Sc3CoIn2 [P4/mmm]
functional: PBEsol+DMFT
largest lasting magnetic moment of any d shell in the paramagnetic regime: 0.524 Bohr magnetons
maximum short-time (τ = 0) d-shell moment: 1.495 Bohr magnetons
quasiparticle mass enhancement: 1.330

SmNi2P2 [Fmmm], +3% biaxial strain in the (001) plane, other dimensions held
functional: PBEsol+DMFT
largest lasting magnetic moment of any d shell in the paramagnetic regime: 0.031 Bohr magnetons
maximum short-time (τ = 0) d-shell moment: 0.978 Bohr magnetons
quasiparticle mass enhancement: 1.175

Zn2ZrTiN4 [P2/m]
functional: PBEsol+DMFT
largest lasting magnetic moment of any d shell in the paramagnetic regime: 0.022 Bohr magnetons
maximum short-time (τ = 0) d-shell moment: 1.288 Bohr magnetons

SrHfCoAs2 [I-4m2]
functional: PBEsol+DMFT
largest lasting magnetic moment of any d shell in the paramagnetic regime: 0.685 Bohr magnetons
maximum short-time (τ = 0) d-shell moment: 1.547 Bohr magnetons
quasiparticle mass enhancement: 1.965

NiPdO2 [I4122]
functional: PBEsol+DMFT
largest lasting magnetic moment of any d shell in the paramagnetic regime: 1.809 Bohr magnetons
maximum short-time (τ = 0) d-shell moment: 1.870 Bohr magnetons

Hf2VS3Te3 [P3m1], on the lattice of Hf2NbS3Te3
functional: PBEsol+DMFT
largest lasting magnetic moment of any d shell in the paramagnetic regime: 1.704 Bohr magnetons
maximum short-time (τ = 0) d-shell moment: 2.344 Bohr magnetons
quasiparticle mass enhancement: 2.877

MnCo2Ga3 [P4/mmm]
functional: PBEsol+DMFT
largest lasting magnetic moment of any d shell in the paramagnetic regime: 2.375 Bohr magnetons
maximum short-time (τ = 0) d-shell moment: 2.856 Bohr magnetons

inverse Heusler Mn2RuSn [F-43m], -0.5% biaxial strain in the (111) plane
functional: PBEsol+DMFT
largest lasting magnetic moment of any d shell in the paramagnetic regime: 3.631 Bohr magnetons
maximum short-time (τ = 0) d-shell moment: 3.778 Bohr magnetons

W3Fe5 [P4/mmm], at 3 GPa
functional: PBEsol+DMFT
largest lasting magnetic moment of any d shell in the paramagnetic regime: 1.482 Bohr magnetons
maximum short-time (τ = 0) d-shell moment: 2.151 Bohr magnetons

TaCr2S6 [C2/m]
functional: PBEsol+DMFT
largest lasting magnetic moment of any d shell in the paramagnetic regime: 2.758 Bohr magnetons
maximum short-time (τ = 0) d-shell moment: 3.078 Bohr magnetons

BaSrNi2O6 [Fm-3m]
functional: PBEsol+DMFT
largest lasting magnetic moment of any d shell in the paramagnetic regime: 0.109 Bohr magnetons
maximum short-time (τ = 0) d-shell moment: 1.235 Bohr magnetons
quasiparticle mass enhancement: 1.186

Ti2W [P-3m1]
functional: PBEsol+DMFT
largest lasting magnetic moment of any d shell in the paramagnetic regime: 0.172 Bohr magnetons
maximum short-time (τ = 0) d-shell moment: 1.637 Bohr magnetons
quasiparticle mass enhancement: 1.136

RuAl2 [Fddd]
functional: PBEsol+DMFT
largest lasting magnetic moment of any d shell in the paramagnetic regime: 0.000 Bohr magnetons
maximum short-time (τ = 0) d-shell moment: 1.403 Bohr magnetons

Rb2VF4 [I4/mmm], -0.5% biaxial strain in the (001) plane
functional: PBEsol+DMFT
largest lasting magnetic moment of any d shell in the paramagnetic regime: 2.982 Bohr magnetons
maximum short-time (τ = 0) d-shell moment: 3.011 Bohr magnetons

MgRh2ZnGa2 [P-3m1]
functional: PBEsol+DMFT
largest lasting magnetic moment of any d shell in the paramagnetic regime: 0.027 Bohr magnetons
maximum short-time (τ = 0) d-shell moment: 1.103 Bohr magnetons
quasiparticle mass enhancement: 1.059

HfFeIrIn [F-43m], -1.2% biaxial strain in the (110) plane
functional: PBEsol+DMFT
largest lasting magnetic moment of any d shell in the paramagnetic regime: 0.384 Bohr magnetons
maximum short-time (τ = 0) d-shell moment: 1.752 Bohr magnetons
quasiparticle mass enhancement: 1.635